We ran SCAN on CsCrAsPTe7 in P1 (remark: doubtful: it includes the strain energy of another functional's geometry) and found that its energy relative to the composition-weighted average of CsCrP2Te7 and CsCrAs2Te7 in their C2 forms is 0.411 meV per atom.